Calculated properties

| compound | case | functional | remark | log10 of the equilibrium fractional coverage by the intact molecule, ignoring reactions (250 °C) |
|---|---|---|---|---|
| amorphous SiO2 with 4.1 OH per 100 Å² of surface | GaCl3 adsorbed on a full inhibitor layer of (dimethylamino)trimethylsilane (bound by SiMe3(NMe2) + H* → SiC3H9* + C2H7N; 2.8 per nm²), A = 1.45 nm², P = 10 Pa | transition-state theory on r2SCAN+rVV10 | not checked against measurements; one patch of a glass that a learned potential made; the slab has a lower form; with estimated vibrations | -7.1 |
| amorphous HfO2 with 6.7 OH per nm², carrying the product of WCl5 → WCl4* + Cl* | H2 adsorbed, 1.19 nm² cell, gas at 10 Pa | transition-state theory on optB88-vdW//r2SCAN+rVV10 | not checked against measurements; one patch of a glass that a learned potential made | -8.4 |
| bare Ru(0001) | tetrakis(dimethylamido)hafnium adsorbed on a full inhibitor layer of (dimethylamino)dimethyl(octyl)silane (bound by SiMe2(nOct)(NMe2) → SiC12H28N* + ½ H2; 1.9 per nm²), less one molecule per cell,, 1.57 nm² cell, gas at 10 Pa | transition-state theory on rev-vdW-DF2//r2SCAN+rVV10 | not checked against measurements; a better pose may have been missed; the reference layer relaxed to a lower form; with estimated vibrations | -6.1 |
| clean TiN(100) | RuO4 adsorbed on a full inhibitor layer of methanethiol (bound by MeSH → CH3S* + ½ H2; 6.2 per nm²), A = 1.78 nm², P = 10 Pa | transition-state theory on optB88-vdW//r2SCAN+rVV10 | not checked against measurements; with estimated vibrations | 0.0 |
| clean (110) surface of tungsten | tetrakis(dimethylamido)hafnium adsorbed on a full inhibitor layer of benzoic acid (bound by PhCOOH → C7H5O2* + ½ H2; 2.0 per nm²), less one molecule per cell,, A = 1.48 nm², P = 10 Pa | transition-state theory on r2SCAN+rVV10 | not checked against measurements; with estimated vibrations | 0.0 |
| clean (111) surface of copper | bis(2,4-dimethylpentadienyl)ruthenium adsorbed on a full inhibitor layer of aniline (bound by aniline → C6H6N* + ½ H2; 5.4 per nm²), less one molecule per cell,, A = 1.48 nm², P = 10 Pa | transition-state theory on optB88-vdW//r2SCAN+rVV10 | not checked against measurements; with estimated vibrations | -8.6 |